First-principles data

- gas-phase dissociative electron attachment e⁻ + SeH(OiPr) → SeH + OiPr⁻: PBE0-D3(BJ)//ωB97X-D3(BJ) (remark: not checked against measurements) thermochemical threshold energy at 0 K 0.48 eV
- gas-phase dissociative electron attachment e⁻ + GaMe(iPr) → GaMe + iPr⁻: r2SCAN-D4//ωB97X-D3(BJ) (remark: not checked against measurements) thermochemical threshold energy at 0 K 1.43 eV
- gas-phase dissociative ionization e⁻ + GaCl3(NHMe2) → GaCl2(NHMe2)⁺ + Cl + 2 e⁻: r2SCAN-D4//ωB97X-D3(BJ) (remark: not checked against measurements) thermochemical threshold energy at 0 K 10.94 eV
- SiF₂I⁺ + F + 2e⁻ channel in electron ionization of gaseous SiF₃I: ωB97M-V//ωB97X-D3(BJ) (remark: not checked against measurements) thermochemical threshold energy at 0 K 14.79 eV